Simulation summary

| compound | space group | case | functional | remark | result |
|---|---|---|---|---|---|
| LuInP2O8 | I-4m2 | - | PET-OMAD-S (machine-learned potential) | - | bulk elastic modulus 115 GPa |
| Sc2Se2Te | Immm | under 1 GPa pressure | PBEsol on HSE06 bands with spin–orbit coupling | - | orientation-averaged electron mobility at 300 K 62.34 cm²/Vs; μ_h (300 K, directional average) 227.6 cm²/Vs |
| Mg3Cu6AlGa2 | C2/m | - | LDA | - | density of states within about 0.4 eV of the Fermi energy 0.246 states/eV per atom; formation energy referenced to the P4/mmm phases of MgCu2Ga and MgCu2Al 5.090 meV/atom |
| Pd9Al2Cd | P-3m1 | - | PBEsol | - | enthalpy of formation -0.49 eV atom⁻¹ |
| ordered Ca5Mg0.5Cd0.5 | I4/mmm | - | LDA | - | calculated band-gap energy 0.00 eV |
| ScCuSi | P6_3/mmc | +1.6% biaxial strain parallel to (0001), zero out-of-plane strain | LDA | - | density of states within about 0.2 eV of the Fermi energy 0.481 states/eV per atom; strain energy E_s 8.268 meV/atom; half-trace of the in-plane stress tensor (compression negative) 5.390 GPa |
| Ti2W2CN | Imm2 | - | MACE-MPA-0 (machine-learned potential) | doubtful: it relaxed to a cell whose proportions differ from the given one's by over 8% | enthalpy of formation -0.57 eV atom⁻¹ |
| PdPbCl6 | R-3m | - | PBEsol | - | lowest ω_opt(Γ) (< 0 if imaginary) -46.40 cm^-1 |